DFT results

1. SnTi2O6 (space group C2): DFT (PBE) crystal density 2.889 g/cm3, average nearest-neighbor distance ⟨dNN⟩ 1.834 Å, cell parameter a 10.03 Å, b-axis length 5.665 Å, lattice constant c 6.279 Å, conventional unit-cell parameter β 90.68 deg
2. CdMgGa2In2O8 (space group #6): DFT (PBEsol) crystal density 6.133 g/cm3, average nearest-neighbor distance ⟨dNN⟩ 2.009 Å, cell parameter a 5.850 Å, b-axis length 3.354 Å, lattice constant c 8.962 Å, conventional unit-cell parameter β 102.6 deg
3. Mg4SnPbO8 (space group F-43m): DFT (PBE) crystal density 5.458 g/cm3, average nearest-neighbor distance ⟨dNN⟩ 2.057 Å, cell parameter a 8.753 Å, average nearest-neighbor distance around Pb (CN = 4) 2.089 Å, average nearest-neighbor distance around Sn (CN = 4) 2.008 Å
4. Hf4S4TeSe3 (space group #1): r2SCAN+D3(BJ) crystal density 6.765 g/cm3, average nearest-neighbor distance ⟨dNN⟩ 2.585 Å, cell parameter a 7.163 Å, b-axis length 7.333 Å, lattice constant c 7.406 Å, average nearest-neighbor distance around Se (CN = 3) 2.673 Å
5. Ga8P5N3 (space group #139): DFT (PBE) crystal density 5.362 g/cm3, average nearest-neighbor distance ⟨dNN⟩ 2.373 Å, cell parameter a 6.922 Å, lattice constant c 9.755 Å, average nearest-neighbor distance around N (CN = 6) 2.394 Å, average nearest-neighbor distance around P (CN = 6) 2.480 Å
6. W3MoS4Te3Se (space group Pm): r2SCAN+D3(BJ) crystal density 8.106 g/cm3, average nearest-neighbor distance ⟨dNN⟩ 2.494 Å, cell parameter a 5.722 Å, b-axis length 3.315 Å, lattice constant c 13.37 Å, conventional unit-cell parameter β 91.48 deg
7. AlInScBP4 (space group #8): DFT (PBEsol) crystal density 3.693 g/cm3, average nearest-neighbor distance ⟨dNN⟩ 2.209 Å, cell parameter a 13.15 Å, b-axis length 3.618 Å, lattice constant c 6.285 Å, conventional unit-cell parameter β 104.8 deg
8. AlGa3In3YN8 (space group #6): DFT (PBE) crystal density 5.801 g/cm3, average nearest-neighbor distance ⟨dNN⟩ 2.017 Å, cell parameter a 5.938 Å, b-axis length 3.409 Å, lattice constant c 11.05 Å, conventional unit-cell parameter β 90.14 deg
9. ordered AgBr0.75Cl0.25 (space group #221): DFT (PBE) crystal density 6.050 g/cm3, average nearest-neighbor distance ⟨dNN⟩ 2.894 Å, cell parameter a 5.789 Å, average nearest-neighbor distance around Cl (CN = 6) 2.894 Å, average nearest-neighbor distance around Br (CN = 6) 2.894 Å
10. Ge2Sb2Te5 (space group #8): DFT (PBEsol) crystal density 6.380 g/cm3, average nearest-neighbor distance ⟨dNN⟩ 2.844 Å, cell parameter a 13.32 Å, b-axis length 5.996 Å, lattice constant c 9.413 Å, conventional unit-cell parameter β 134.7 deg; vs experimental value: Ge2Sb2Te5 (trigonal, P-3m1): density = 6.35 g/cm³ (single crystal, X-ray density)
11. Al3Pt2Pd2Ge (space group #1): DFT (PBEsol) crystal density 10.82 g/cm3, average nearest-neighbor distance ⟨dNN⟩ 2.581 Å, cell parameter a 4.874 Å, b-axis length 4.876 Å, lattice constant c 4.888 Å, average nearest-neighbor distance around Pd (CN = 7) 2.613 Å
12. Ga3AsP2O12 (space group #5): DFT (r2SCAN) crystal density 3.777 g/cm3, average nearest-neighbor distance ⟨dNN⟩ 1.623 Å, cell parameter a 8.628 Å, b-axis length 4.896 Å, lattice constant c 11.20 Å, conventional unit-cell parameter β 90.11 deg
13. Ga4CdMgO8 (space group #216): DFT (PBEsol) crystal density 5.856 g/cm3, average nearest-neighbor distance ⟨dNN⟩ 2.009 Å, cell parameter a 8.511 Å, average nearest-neighbor distance around Mg (CN = 4) 2.017 Å, average nearest-neighbor distance around Cd (CN = 4) 2.104 Å
14. Pt6Si2Ge (space group #174): DFT (PBE) crystal density 15.82 g/cm3, average nearest-neighbor distance ⟨dNN⟩ 2.482 Å, cell parameter a 6.602 Å, lattice constant c 3.614 Å, average nearest-neighbor distance around Ge (CN = 9) 2.691 Å, average nearest-neighbor distance around Si (CN = 9) 2.560 Å
15. Hf3Ru3BiAsP (space group P-6): DFT (PBEsol) crystal density 12.73 g/cm3, average nearest-neighbor distance ⟨dNN⟩ 2.551 Å, cell parameter a 6.673 Å, lattice constant c 3.901 Å, average nearest-neighbor distance around As (CN = 9) 2.612 Å, average nearest-neighbor distance around P (CN = 9) 2.584 Å
16. Nb2Ta2ZrHfN6 (space group #8): DFT (PBE) crystal density 11.24 g/cm3, average nearest-neighbor distance ⟨dNN⟩ 2.203 Å, cell parameter a 12.29 Å, b-axis length 3.036 Å, lattice constant c 7.658 Å, conventional unit-cell parameter β 111.2 deg
17. ordered HgSe0.25Te0.75 (space group #8): DFT (r2SCAN) crystal density 7.691 g/cm3, average nearest-neighbor distance ⟨dNN⟩ 2.772 Å, cell parameter a 16.98 Å, b-axis length 4.589 Å, lattice constant c 7.915 Å, conventional unit-cell parameter β 117.8 deg
18. Ga3InN2As2 (space group #42): DFT (PBEsol) crystal density 5.961 g/cm3, average nearest-neighbor distance ⟨dNN⟩ 2.144 Å, cell parameter a 7.190 Å, b-axis length 7.444 Å, lattice constant c 10.45 Å, average nearest-neighbor distance around Ga (CN = 2) 2.039 Å
19. SnTiSrBaO6 (space group #47): DFT (PBE) crystal density 6.036 g/cm3, average nearest-neighbor distance ⟨dNN⟩ 2.172 Å, cell parameter a 4.072 Å, b-axis length 5.729 Å, lattice constant c 5.749 Å, average nearest-neighbor distance around Ba (CN = 12) 2.888 Å
20. AlGaAsN (space group Pmm2): DFT (PBEsol) crystal density 4.808 g/cm3, average nearest-neighbor distance ⟨dNN⟩ 2.093 Å, average nearest-neighbor distance around Ga (CN = 2) 2.082 Å, average nearest-neighbor distance around Al (CN = 2) 1.963 Å
21. MoZrNa2O6 (space group #146): DFT (PBE) crystal density 4.371 g/cm3, average nearest-neighbor distance ⟨dNN⟩ 2.034 Å, cell parameter a 5.576 Å, lattice constant c 13.93 Å, average nearest-neighbor distance around Na (CN = 3) 2.437 Å
22. Y3LuHf8Zr4 (space group P-6m2): DFT (PBEsol) crystal density 9.926 g/cm3, average nearest-neighbor distance ⟨dNN⟩ 3.125 Å, cell parameter a 6.475 Å, lattice constant c 10.30 Å, average nearest-neighbor distance around Lu (CN = 12) 3.249 Å, average nearest-neighbor distance around Y (CN = 12) 3.255 Å
23. AlInGa2Sb3As (space group Pm): DFT (PBEsol) crystal density 5.232 g/cm3, average nearest-neighbor distance ⟨dNN⟩ 2.594 Å, cell parameter a 7.102 Å, b-axis length 4.314 Å, lattice constant c 7.473 Å, conventional unit-cell parameter β 90.02 deg
24. Ta3HfO8 (space group #139): DFT (PBEsol) crystal density 11.47 g/cm3, average nearest-neighbor distance ⟨dNN⟩ 2.146 Å, cell parameter a 4.977 Å, lattice constant c 9.926 Å, average nearest-neighbor distance around Ta (CN = 4) 2.146 Å
25. Zr4LuLa3O14 (space group #166): DFT (PBEsol) crystal density 6.500 g/cm3, average nearest-neighbor distance ⟨dNN⟩ 2.135 Å, cell parameter a 7.532 Å, lattice constant c 18.41 Å, average nearest-neighbor distance around La (CN = 8) 2.524 Å, average nearest-neighbor distance around Lu (CN = 8) 2.455 Å
26. Ga6PNAs3Sb (space group #8): DFT (PBE) crystal density 5.141 g/cm3, average nearest-neighbor distance ⟨dNN⟩ 2.326 Å, cell parameter a 17.13 Å, b-axis length 3.955 Å, lattice constant c 7.937 Å, conventional unit-cell parameter β 103.3 deg
27. CdHfRe2Fe2 (space group Pm): DFT (PBEsol) crystal density 14.30 g/cm3, average nearest-neighbor distance ⟨dNN⟩ 2.621 Å, cell parameter a 5.014 Å, b-axis length 8.256 Å, lattice constant c 5.018 Å, conventional unit-cell parameter β 119.9 deg
28. Cs6Cu2SO (space group P-3m1): DFT (PBEsol) crystal density 3.543 g/cm3, average nearest-neighbor distance ⟨dNN⟩ 3.045 Å, cell parameter a 8.036 Å, lattice constant c 8.151 Å, average nearest-neighbor distance around O (CN = 6) 2.808 Å, average nearest-neighbor distance around S (CN = 6) 3.256 Å
29. Zr2CN (space group P4/mmm): DFT (PBE) crystal density 6.871 g/cm3, average nearest-neighbor distance ⟨dNN⟩ 2.326 Å, average nearest-neighbor distance around N (CN = 6) 2.327 Å, average nearest-neighbor distance around C (CN = 6) 2.327 Å
30. CuAu-ordered GaAs0.5P0.5: DFT (PBEsol) crystal density 4.776 g/cm3, average nearest-neighbor distance ⟨dNN⟩ 2.387 Å, average nearest-neighbor distance around As (CN = 4) 2.431 Å, average nearest-neighbor distance around P (CN = 4) 2.373 Å
31. HfZr2TiO8 (space group C222): DFT (PBEsol) crystal density 5.552 g/cm3, average nearest-neighbor distance ⟨dNN⟩ 2.005 Å, cell parameter a 5.557 Å, b-axis length 10.39 Å, lattice constant c 5.563 Å, average nearest-neighbor distance around Ti (CN = 6) 1.978 Å
32. 3C-SiC: DFT (PBEsol) crystal density 3.203 g/cm3, average nearest-neighbor distance ⟨dNN⟩ 1.890 Å, average nearest-neighbor distance around Si (CN = 4) 1.890 Å, average nearest-neighbor distance around C (CN = 4) 1.890 Å; vs experimental value: density = 3.21 g/cm³ (3C)